Simulation summary

BEEF-vdW run on Y6C2N in C2/m, monoclinic, (010) surface plane, thickness t = 3.5 Å (remark: doubtful: it includes the strain energy of another functional's geometry) finished: specific surface energy = 1.12 J m-2
PET-MAD-S 1.6 (machine-learned potential) run on AgAlO2 in P63/mmc, (10-10) surface, 12.5 Å film finished: specific surface energy = 1.00 J m-2
r2SCAN+D3(BJ) run on SrMgZn2F8 in Cmmm, orthorhombic, (010) surface plane, thickness t = 10.6 Å finished: specific surface energy = 0.58 J m-2
r2SCAN run on YAlCO in R-3m, rhombohedral, (11-20) surface plane, thickness t = 8.6 Å finished: specific surface energy = 1.89 J m-2
r2SCAN+SOC run on IrRhAl4 in C2/m, (010) surface, 3.6 Å film (remark: doubtful: it includes the strain energy of another functional's geometry) finished: specific surface energy = 1.89 J m-2
BEEF-vdW run on Nb8Mo in I4/mmm, (100) surface, 9.8 Å film (remark: doubtful: it includes the strain energy of another functional's geometry) finished: specific surface energy = 2.52 J m-2
SevenNet-0+D3(BJ) (machine-learned potential) run on InBN2 in I-42d, tetragonal, (110) surface plane, thickness t = 7.9 Å finished: specific surface energy = 1.04 J m-2
r2SCAN run on CoNbGe2 in P4/nmm, (100) surface, 9.2 Å film finished: specific surface energy = 1.94 J m-2
MACE-MPA-0 (machine-learned potential) run on K2CuIrH6 in P-3m1, trigonal, (11-20) surface plane, thickness t = 8.4 Å finished: specific surface energy = 0.33 J m-2
PBEsol run on KN3 in R-3m, rhombohedral, (11-20) surface plane, thickness t = 8.3 Å finished: specific surface energy = 0.17 J m-2
PBEsol run on VSi2O6 in C2/c, monoclinic, (001) surface plane, thickness t = 7.5 Å finished: specific surface energy = 1.62 J m-2
TM run on InAsF6 in R-3, rhombohedral, (11-20) surface plane, thickness t = 15.2 Å (remark: doubtful: it includes the strain energy of another functional's geometry) finished: specific surface energy = 0.13 J m-2
HISS run on Mg3Au2Ag2 in R-3m, (0001) surface, 13.4 Å film (remark: doubtful: it includes the strain energy of another functional's geometry) finished: specific surface energy = 0.93 J m-2
PET-MAD-S 1.6 (machine-learned potential) run on Sc3Te4 in C2/m, (001) surface, 12.6 Å film finished: specific surface energy = 0.96 J m-2
optB88-vdW run on Rh3PtAl4 in P4/mmm, (110) surface, 10.4 Å film (remark: doubtful: it includes the strain energy of another functional's geometry) finished: specific surface energy = 1.68 J m-2
LDA (VWN) run on Y3ZnAl2 in P-3m1, trigonal, (10-10) surface plane, thickness t = 4.4 Å (remark: doubtful: it includes the strain energy of another functional's geometry) finished: specific surface energy = 1.36 J m-2
PET-MAD-S 1.6 (machine-learned potential) run on Bi2SSe2 in Pnma, orthorhombic, (010) surface plane, thickness t = 4.1 Å finished: specific surface energy = 0.21 J m-2
r2SCAN run on Au2Ni3Sn2 in R-3m, (10-11) surface, 11.0 Å film finished: specific surface energy = 1.24 J m-2
HSE06 run on BaSi2 in P6/mmm, hexagonal, (10-11) surface plane, thickness t = 17.3 Å (remark: doubtful: it includes the strain energy of another functional's geometry) finished: specific surface energy = 0.25 J m-2
PET-OMAD-S (machine-learned potential) run on Mg2Ru2P in P4/mbm, (100) surface, 6.0 Å film finished: specific surface energy = 2.00 J m-2
LDA run on FeAl5 in Pmma, (001) surface, 13.9 Å film (remark: doubtful: it includes the strain energy of another functional's geometry) finished: specific surface energy = 1.49 J m-2
HSE06 run on KBiSeTe in R3m, (11-20) surface, 8.7 Å film finished: specific surface energy = 0.24 J m-2
LDA run on Zr5S2 in C2/c, monoclinic, (001) surface plane, thickness t = 15.9 Å (remark: doubtful: it includes the strain energy of another functional's geometry) finished: specific surface energy = 1.93 J m-2
r2SCAN run on CsMnVCl6 in P312, trigonal, (11-20) surface plane, thickness t = 6.3 Å (remark: doubtful: the reference from which the result counts may be unsound) finished: specific surface energy = 0.12 J m-2